First-principles data

Formula  Space group  System  Functional  Remark  Result
Si₃N₄(101̄0) (β phase, clean surface + 1.5 adsorbed HCl per nm²)  -  1.32 nm² slab cell  r²SCAN+rVV10  a rebuilt layer, which a real surface needn't reach; from a provisional projection  mean H-N ICOHP (added H bonded to 1 N) -8.61 eV; mean H-N bond order ICOBI (added H bonded to 1 N) 0.82
isolated neutral F–Cd diatomic system  -  different orbitals for different spins, lowest state found  scalar-relativistic LDA  unlike r2SCAN's  net number of unpaired spins (0.25 Å apart) 1; net number of unpaired spins (0.3 Å apart) 1
O DB with three Hf back bonds near the amorphous HfO₂/monolayer MoS₂ interface  -  in the amorphous HfO₂, 1.5 Å away from interface 2  HSE06+D3(BJ)  one site in one model; a metastable level; this method missed its lab check  vertical level above valence band of monolayer MoS2 (charge 0 to -1) 2.08 eV; relaxation energy after the vertical transition (charge 0 to -1) 1.71 eV; mass-weighted displacement ΔQ between the charge states (0/-1) 5.2 amu^½ Å
gas-phase dissociation RhCp(C2H4)2 → RhCp(C2H4) + C2H4  -  -  r²SCAN-D4//ωB97X-D3(BJ)  not checked against measurements  bond dissociation energy at 0 K 1.83 eV
(100) slab in vacuum with 12 cation layers cleaved from bulk rock-salt MgO (space group Fm-3m)  -  bare surfaces  one-shot HSE06 on r²SCAN+rVV10 orbitals and geometries  not checked against measurements; the k-mesh can miss a band edge  electron affinity (from the bulk band edge, mean of both faces) -0.38 eV
Ru (0001), bare  -  (cyclopentadienyl)tris(dimethylamido)hafnium adsorbed on a full inhibitor layer of (dimethylamino)trimethylsilane (bound by SiMe3(NMe2) → SiC5H14N* + ½ H2; 1.9 per nm²), less one molecule per cell,, in-plane cell area 1.57 nm²  optB88-vdW//r²SCAN+rVV10  not checked against measurements  molecular adsorption energy (negative if bound) -1.86 eV
gas-phase electron-impact dissociative ionization e + MoF₂(OH) → MoF(OH)⁺ + F + 2e  -  -  PBE0-D3(BJ)//ωB97X-D3(BJ)  not checked against measurements  thermochemical threshold energy at 0 K 13.29 eV
SiClF₂* → SiClF* + F* on the Si-terminated NbSi₂(101̄2) surface  -  -  rev-vdW-DF2  -  F-Si distance in the transition state (breaking bond) 2.13 Å; magnitude of the transition state's imaginary frequency (rigid slab) 58 cm-1; net Bader charge on the adsorbate in the transition state -0.82 e; zero-point correction to the forward barrier -0.02 eV
OH-terminated α-cristobalite SiO₂(101) bearing 4.9 single Si–OH groups per square nanometer  -  B atom (in B2H5; bonded to 3 H and B, and to O of the surface) of the adsorbed product of the step O-H* + B2H6 → O-B2H5* + H2, 0.61 nm⁻² coverage  r²SCAN ΔSCF on r²SCAN+rVV10 geometries  its lab check passed, but had no case like this; the product may have lower forms  core-level B 1s binding energy (from the vacuum level of the adsorbate-free surface, calibrated to one measured line) 197.64 eV
surface-bound TaI₃ on aluminum-terminated Al₃Ta(110)  -  -  detailed balance with unit sticking on r²SCAN+rVV10//rev-vdW-DF2  the same calculation in rev-vdW-DF2 missed its lab check on binding energies  log10 of the desorption rate constant in s⁻¹ (200 °C) -28.4; log10 of the desorption rate constant in s⁻¹ (300 °C) -20.3; log10 of the desorption rate constant in s⁻¹ (400 °C) -14.6
monoclinic HfO2  P21/c  Sr on Hf's site, net spin 2 μB at charge +2 and 1 μB at charge +1, in a metastable form at charge +1  r2SCAN  one charge would lose its carrier to a band; the host itself traps this carrier about as well; this method missed its lab check  transition level above valence band (+2/+1) -0.12 eV; transition level below conduction band (+2/+1) 4.70 eV
Al segregant at the Ti-terminated Cu(111)/TiN(111) coincidence interface  -  interfacial solute density of one atom per 0.66 nm², 4:3 surface cells in coincidence at 30°, TiN side strained by -2.4% and -2.4%  r2SCAN  this method missed its lab check; an idealized interface, with no sites tried inside the TiN; the conductor would break within itself first  Rice-Wang change in the work of separation per solute atom (negative if embrittling) (solute on the Cu fracture surface) -0.01 eV; change in the work of separation per area (solute on the Cu fracture surface) 0.00 J/m²
diamond cubic elemental silicon  -  aluminum-copper pair (Al_Si–Cuᵢ), charge 0, atom: Si with 3 Si at 2.35 to 2.37 Å, 1 Al at 2.47 Å and 1 Cu at 2.66 Å, 2.5 Å from the defect  HSE06 ΔSCF on r²SCAN geometries  such values missed their lab check; one k-point can split like atoms by about 0.3 eV; the frozen core may make Si's shifts 10 to 20% too large  core-level Si 2p binding-energy shift (relative to the perfect crystal) -0.33 eV
gas-phase ligand exchange Ru(Me-amd)2(CO)2 + BH3 → RuH(Me-amd)(CO)2 + BH2N(C(CH3)(NCH3))(CH3)  -  Me-amd: N,N'-dimethylacetamidinate  r²SCAN-D4//ωB97X-D3(BJ) (ωB97X-V for some structures)  not checked against measurements  reaction enthalpy at 298 K -83.9 kJ/mol
interstitial H in amorphous In-Ga-Zn oxide (In:Ga:Zn = 4:1:1)  -  174-atom sample no. 2  r²SCAN + transition-state theory  a learned potential made the glass; not checked against measurements  ratio of the proton's diffusivity to the deuteron's (at 100 °C) 3.9; ratio of the proton's diffusivity to the deuteron's (at 200 °C) 2.6; ratio of the proton's diffusivity to the deuteron's (at 300 °C) 2.1; ratio of the proton's diffusivity to the deuteron's (at 400 °C) 1.8
gas-phase dissociation Rh(hfac)(C2H4)2 → Rh(C2H4)2 + hfac  -  hfac: hexafluoroacetylacetonato  ωB97M-V//ωB97X-D3(BJ)  not checked against measurements  bond dissociation energy at 0 K 4.00 eV
a free-standing (11-20) film of 10 cation layers cut from wurtzite (P63mc) ZnO  -  with 1 × (O replaced by 2 F) on each face per 29 Å² cell  r²SCAN+rVV10  not checked against measurements  mean bond length of F bound to 2 cations (at the surface) 1.97 Å; mean Bader charge of F bound to 2 cations (at the surface) -0.76 e; mean bond length of O bound to 3 cations (at the surface) 1.88 Å; mean Bader charge of O bound to 3 cations (at the surface) -1.22 e
the reactant complex of the gas-phase reaction MoO2Br2 + Si(OSiH3)3 → MoOBr2 + Si(O)(OSiH3)3  -  doublet; second reactant: a molecular model of an E′ centre, which is a threefold Si with an unpaired electron; surface modeled: silica  ωB97M-V//ωB97X-D3(BJ)  not checked against measurements  enthalpy at 298 K relative to the separated reactants -31.0 kJ/mol
bixbyite indium sesquioxide  -  oxygen-oxygen pair (Oᵢ–Oᵢ), charge +1, spin 1/2, about C1 symmetry, nucleus: O with 1 O at 1.33 Å and 2 In at 2.23 to 2.28 Å, 1.33 Å from the atom with the most spin  DD-PBE0 on HSE06 geometries  -  isotropic ¹⁷O hyperfine coupling a -29.9 MHz; axial ¹⁷O hyperfine coupling b (A∥ = a + 2b) -64.1 MHz; quadrupole coupling eQVzz/h of ¹⁷O -14.7 MHz; net spin on the atom (in its Voronoi cell) 0.355 electrons
amorphous Ga-Zn-O with Ga:Zn = 1:2  -  Ga atom (neighbours O at 1.83, 1.85, 1.87 and 1.87 Å; nearest metal Zn at 2.82 Å; 4.46 Å from the defect) at an O vacancy (charge +1; the missing O was bonded to 1 Ga and 3 Zn; nearest metals Ga at 1.6 Å, Zn at 2.0 Å, Zn at 2.2 Å, Zn at 2.3 Å and Zn at 3.2 Å)  LAK on r²SCAN geometries  not checked against measurements; a learned potential made the glass; the isotropic part lacks core polarization; this form is never the stable one in HSE06  isotropic ⁶⁹Ga hyperfine coupling 72.6 MHz; principal ⁶⁹Ga hyperfine value (smallest in size) 69.3 MHz; principal ⁶⁹Ga hyperfine value (middle in size) 69.5 MHz; principal ⁶⁹Ga hyperfine value (largest in size) 79.0 MHz
bare W(110)  -  reaction Ta(NMe2)5 → Ta(NMe2)4* + NMe2* (Ta(NMe2)5 = pentakis(dimethylamido)tantalum) at a full inhibitor layer of acetylacetone (enol) (bound by Hacac → C5H7O2* + ½ H2; 2.7 per nm²), less one molecule per cell,, 1.48 nm² cell, gas at 10 Pa  transition-state theory on rev-vdW-DF2//r²SCAN+rVV10  not checked against measurements; with estimated vibrations  Arrhenius activation energy of the reaction from the adsorbed state (250 °C) 1.29 eV; log10 of the rate constant of the reaction from the adsorbed state in s⁻¹ (250 °C) -2.9; log10 of the forward rate per site in s⁻¹, ignoring the reverse reaction (250 °C) -10.8
(1 1 2) nickel disilicide surface  -  fluorite structure, unreconstructed, terrace ending in a whole Si-Ni-Si layer, vicinal to (111), lowest-energy edge termination in PBEsol at midway chemical potentials, whose least coordinated atom is Si with 5 neighbours, stoichiometric  PBEsol  not checked against measurements  surface energy 1.52 J/m2
RhH(CO) adsorbed on Rh(111)  -  -  rev-vdW-DF2  this method missed its lab check  formation energy (against Rh(s), CH4(g), H2O(g) and H2(g)) 1.51 eV
[Zn(H₂O)₆]²⁺ + C₆H₄N₃⁻ = [Zn(C₆H₄N₃)(H₂O)₅]⁺ + H₂O (aqueous)  -  ligand, in any protonation state: benzotriazole  ωB97M-V/C-PCM//B3LYP-D4 with no outer waters  the same calculation in ωB97M-V/SMD missed its lab check  log10 of the binding constant at 25 °C 8.7